Calculated properties

the Ti-Mo compound TiMo2 (#69) was studied in PBE, where its density of states within about 0.2 eV of the Fermi energy equals 1.045 states/eV per atom and its average v_F equals 4.511 10⁵ m/s.